r²SCAN+rVV10 predicts that glassy Si0.67C0.33 (2.599 g/cm3) (remark: a learned potential made the glass) has a pressure of -4.7 GPa.
r²SCAN+rVV10 gives glassy C0.56H0.44 (2.308 g/cm3) (remark: a learned potential made the glass; the glass is under strong stress) a pressure of 25.4 GPa.
r²SCAN+rVV10 gives amorphous Si71H19O10 at 2.207 g/cm³ (remark: a learned potential made the glass) a pressure of 1.8 GPa.
r²SCAN+rVV10 predicts that amorphous C67Si33 at 2.208 g/cm³ (remark: a learned potential made the glass) has a pressure of -3.9 GPa.
r²SCAN+rVV10 predicts that amorphous C52Si34H14 at 2.204 g/cm³ (remark: a learned potential made the glass) has a pressure of -3.5 GPa.
r²SCAN+rVV10 gives amorphous Si90H10 at 2.199 g/cm³ (remark: a learned potential made the glass) a pressure of 0.5 GPa.
r²SCAN+rVV10 predicts that amorphous Si66H34 at 2.218 g/cm³ (remark: a learned potential made the glass) has a pressure of 6.5 GPa.
r²SCAN+rVV10 gives glassy Si0.58H0.42 (1.839 g/cm3) (remark: a learned potential made the glass) a pressure of 1.9 GPa.
r²SCAN+rVV10 predicts that glassy Si0.3B0.15N0.55 (2.854 g/cm3) (remark: a learned potential made the glass) has a pressure of -3.8 GPa.
r²SCAN+rVV10 gives amorphous Si65H22N7C6 at 2.010 g/cm³ (remark: a learned potential made the glass; the alloy has partly unmixed) a pressure of -0.8 GPa.
r²SCAN+rVV10 predicts that amorphous C at 2.484 g/cm³ (remark: a learned potential made the glass) has a pressure of 3.0 GPa.
r²SCAN+rVV10 predicts that glassy Si–C (60 at.% Si and 40 at.% C, 2.266 g/cm3) (remark: a learned potential made the glass) has a pressure of -7.7 GPa.
r²SCAN+rVV10 gives glassy C0.73H0.27 (2.692 g/cm3) (remark: a learned potential made the glass; the glass is under strong stress) a pressure of 18.3 GPa.
r²SCAN+rVV10 gives glassy Si0.62H0.22B0.16 (1.981 g/cm3) (remark: a learned potential made the glass) a pressure of -1.8 GPa.
r²SCAN+rVV10 gives amorphous C77Si17N6 at 2.705 g/cm³ (remark: a learned potential made the glass; the alloy has partly unmixed) a pressure of 2.9 GPa.
r²SCAN+rVV10 gives glassy Si0.63C0.23H0.14 (2.222 g/cm3) (remark: a learned potential made the glass) a pressure of -3.6 GPa.
r²SCAN+rVV10 predicts that glassy Si0.62C0.38 (2.280 g/cm3) (remark: a learned potential made the glass) has a pressure of -6.1 GPa.
r²SCAN+rVV10 gives amorphous Si55C35H10 at 2.130 g/cm³ (remark: a learned potential made the glass) a pressure of -3.8 GPa.
r²SCAN+rVV10 gives glassy Si0.59C0.41 (2.474 g/cm3) (remark: a learned potential made the glass) a pressure of -7.2 GPa.
r²SCAN+rVV10 predicts that glassy C-H (40 at.% H, balance C, 2.391 g/cm3) (remark: a learned potential made the glass; the glass is under strong stress) has a pressure of 22.9 GPa.
r²SCAN+rVV10 predicts that glassy C0.72Si0.2H0.08 (2.715 g/cm3) (remark: a learned potential made the glass) has a pressure of 5.1 GPa.
r²SCAN+rVV10 gives glassy B0.5C0.5 (2.099 g/cm3) (remark: a learned potential made the glass) a pressure of -1.9 GPa.
r²SCAN+rVV10 predicts that glassy C0.58Si0.16N0.14H0.12 (2.920 g/cm3) (remark: a learned potential made the glass; the glass is under strong stress; the alloy has partly unmixed) has a pressure of 13.1 GPa.
r²SCAN+rVV10 predicts that amorphous Si58N30H12 at 2.165 g/cm³ (remark: a learned potential made the glass) has a pressure of -3.7 GPa.
r²SCAN+rVV10 predicts that glassy C0.42N0.28Si0.25H0.05 (2.903 g/cm3) (remark: a learned potential made the glass; the alloy has partly unmixed) has a pressure of 4.3 GPa.
r²SCAN+rVV10 gives glassy C0.52Si0.36H0.12 (2.365 g/cm3) (remark: a learned potential made the glass) a pressure of -5.8 GPa.
r²SCAN+rVV10 predicts that amorphous Si91O9 at 2.335 g/cm³ (remark: a learned potential made the glass) has a pressure of 0.3 GPa.